[B3LYP-D4/C-PCM with no outer waters] [Mn(H3SiO4)(OH)(H2O)4] dissolved in water, octahedral, sextet, ligand bound by 1 O, protonated at O ×3; ligand, in any protonation state: silicate: length of the manganese–oxygen bond to the ligand = 2.095 Å, bond length R(Mn–OH) = 2.087 Å, length of the shortest Mn–OH₂ bond = 2.287 Å, longest Mn–OH2 bond length = 2.330 Å